{"formula": "amorphous InGaZnO₄ cooled from the melt at 270 K/ps", "case": "O atom (neighbours In at 2.09 Å (which has 3 O), In at 2.20 Å (5 O), In at 2.30 Å (6 O); 3.23 Å from the defect) at an O vacancy (charge 0; the missing O was bonded to 3 In and 1 Ga; nearest metals In at 1.5 Å, In at 2.1 Å, In at 2.4 Å, Ga at 2.8 Å and In at 3.7 Å), 1 eV broadening, energy scale calibrated to ZnO's measured peak", "xc": "r2SCAN with half a core hole", "remark": "not checked against measurements; a learned potential made the glass", "O K-edge XAS peak cross-section (1st of 4 peaks) [Mb]": 0.96, "σ_abs at O K-edge peak 2 of 4 [Mb]": 0.90, "oxygen K-edge X-ray absorption cross section at peak 3 of 4 [Mb]": 0.57, "σ_peak (O K-edge, peak 4 of 4) [Mb]": 0.47}